Calculated properties

[SCAN] LaKTe₂ (space group R3̄m): net moment = 0.00 μB per atom
[DFT (r2SCAN)] NiMgH₄ (space group I4/mcm): net moment = 0.00 μB per atom
[DFT (r2SCAN)] Ga₂ZnSiO₆ (space group Cmcm): net moment = 0.00 μB per atom
[DFT (r2SCAN)] PtZr₂Ge (space group P2₁/m): net moment = 0.00 μB per atom
[DFT (r2SCAN)] HoMnFeSiC (space group C2/m) (remark: 4f moments left out): net moment = 0.00 μB per atom
[DFT (r2SCAN)] MoTi₃C₄ (space group R3̄m): net moment = 0.00 μB per atom
[r2SCAN+rVV10] Fe₂SeS₂ (space group R3̄m): net moment = 0.00 μB per atom
[DFT (r2SCAN)] Pd₃H₂ (space group R3̄c): net moment = 0.00 μB per atom
[r2SCAN+rVV10] InWO (space group P-1): net moment = 0.00 μB per atom
[r2SCAN+U] Fe₁₁ZnBiO₁₉ (space group P6₃mc): net moment = 0.78 μB per atom
[DFT (r2SCAN)] NbSi (space group Cmcm): net moment = 0.00 μB per atom
[r2SCAN+U] Ru2VO6 (space group C2/m): net moment = 0.11 μB per atom
[r2SCAN+rVV10] Cr₂InBS₆ (space group P2₁/m): net moment = 0.00 μB per atom
[hybrid DFT (HSE06)] IrSc₂O₅ (space group Cm): net moment = 0.00 μB per atom
[DFT (r2SCAN)] Be₃Fe (space group Pmmn): net moment = 0.00 μB per atom
[DFT (r2SCAN)] Ag3BiFe4O12 (space group Im-3): net moment = 0.00 μB per atom
[DFT (r2SCAN)] RuFeVGe (space group F4̄3m): net moment = 0.00 μB per atom
[DFT (r2SCAN)] Al₃GaO₆ (space group R3̄): net moment = 0.00 μB per atom
[DFT (r2SCAN)] GaMoLa (space group Pnma): net moment = 0.00 μB per atom
[DFT (r2SCAN)] Sr₅O₄ (space group Pmmn): net moment = 0.00 μB per atom
[DFT (r2SCAN)] Ba₂K₂SCl₄ (space group Pm): net moment = 0.00 μB per atom
[DFT (r2SCAN)] MoNi4P (space group P-62m): net moment = 0.48 μB per atom
[DFT (r2SCAN)] Hf₃Sb (space group Pm3̄n): net moment = 0.00 μB per atom
[DFT (r2SCAN)] Ta₃O₄N (space group P2₁/m): net moment = 0.00 μB per atom
[DFT (r2SCAN)] Mo₂SiO₅ (space group P6₃/mmc): net moment = 0.00 μB per atom
[r2SCAN+U] TaMnBaO₅ (space group Pbam): net moment = 0.00 μB per atom
[DFT (r2SCAN)] AlCoB₄ (space group Pbam): net moment = 0.00 μB per atom
[DFT (r2SCAN)] Mn4As2HBr (space group P-4m2): net moment = 0.00 μB per atom
[DFT (r2SCAN)] SnZnCuCrVMg (space group C2/m): net moment = 0.00 μB per atom
[DFT (r2SCAN)] TiCu₂O₄ (space group P1̄): net moment = 0.00 μB per atom
[DFT (r2SCAN)] Mo₅Ni₃N₈ (space group P6₃/mmc): net moment = 0.00 μB per atom
[r2SCAN+rVV10] Sc₂Ge₂TeF₁₃ (space group P1̄): net moment = 0.00 μB per atom